Calculated properties

Calculations on a single Mo adatom at a close-packed step on Mo(110) with Bi in every other edge site with transition-state theory on RPBE with r2SCAN+rVV10's prefactor (remark: the same calculation in r2SCAN+rVV10 missed its lab check on barriers; the adatom is metastable, as it's lower once it enters or rearranges the surface; the added element's arrangement is assumed) yield a rate per path of hopping along the step's foot (25 °C) of 1.2 s⁻¹, a rate per path of hopping along the step's foot (100 °C) of 330 s⁻¹, a rate per path of hopping along the step's foot (250 °C) of 210000 s⁻¹ and a rate per path of hopping along the step's foot (400 °C) of 7.3e+06 s⁻¹.
With transition-state theory on PBEsol with r2SCAN+rVV10's prefactor, we obtain for a single Ir adatom at an Cu-substituted B-type step of Ir(111), with every second edge atom replaced by Cu (remark: the same calculation in r2SCAN+rVV10 missed its lab check on barriers; the adatom is metastable, as it's lower once it enters or rearranges the surface; the added element's arrangement is assumed) a rate per path of hopping along the step's foot (25 °C) of 2.8 s⁻¹, a rate per path of hopping along the step's foot (100 °C) of 650 s⁻¹, a rate per path of hopping along the step's foot (250 °C) of 320000 s⁻¹ and a rate per path of hopping along the step's foot (400 °C) of 9.9e+06 s⁻¹.
Calculations on a single Rh adatom at an Mn-substituted B-type step of Rh(111), with every second edge atom replaced by Mn with transition-state theory on r2SCAN+rVV10 with PBEsol's prefactor (remark: this method missed its lab check on barriers; the adatom is metastable, as it's lower once it enters or rearranges the surface; the added element's arrangement is assumed) yield a rate per path of hopping along the step's foot (25 °C) of 63 s⁻¹, a rate per path of hopping along the step's foot (100 °C) of 7600 s⁻¹, a rate per path of hopping along the step's foot (250 °C) of 1.8e+06 s⁻¹ and a rate per path of hopping along the step's foot (400 °C) of 3.7e+07 s⁻¹.
With transition-state theory on RPBE with r2SCAN+rVV10's prefactor, we obtain for a stepped Cu(100) surface with a single Pt adatom at a close-packed step (remark: the same calculation in r2SCAN+rVV10 missed its lab check on barriers) a rate per path of hopping along the step's foot (25 °C) of 100000 s⁻¹, a rate per path of hopping along the step's foot (100 °C) of 3.1e+06 s⁻¹, a rate per path of hopping along the step's foot (250 °C) of 1.6e+08 s⁻¹ and a rate per path of hopping along the step's foot (400 °C) of 1.4e+09 s⁻¹.
With transition-state theory on RPBE with PBEsol's prefactor, we obtain for a single Cu adatom at an A step (with a square microfacet) of Ru(0001) (remark: the same calculation in r2SCAN+rVV10 missed its lab check on barriers) a rate per path of hopping along the step's foot (25 °C) of 190000 s⁻¹, a rate per path of hopping along the step's foot (100 °C) of 6e+06 s⁻¹, a rate per path of hopping along the step's foot (250 °C) of 3.1e+08 s⁻¹ and a rate per path of hopping along the step's foot (400 °C) of 2.7e+09 s⁻¹.